Simulation summary

Task: estimate the DFT (r2SCAN) result for PbCoIrO6 (No. 149).
Answer: cell parameter a 5.064 Å and c-axis length 4.899 Å